Calculated properties

When cubic V12W2SiGe in Fm-3, #202 is calculated with DFT-PBEsol, the formation enthalpy is -0.21 eV/atom.
When TiNb6Ga in Amm2 is calculated with MACE-MPA-0 (machine-learned potential), the formation enthalpy is -0.11 eV/atom.
When Sc2SeO5 in Aem2 is calculated with r2SCAN+D3(BJ), the formation enthalpy is -2.72 eV/atom.
We ran DFT (LDA) on monoclinic Cd3SbI3 in Pm, #6 (remark: doubtful: it includes the strain energy of another functional's geometry) and found that its formation enthalpy is -0.51 eV/atom.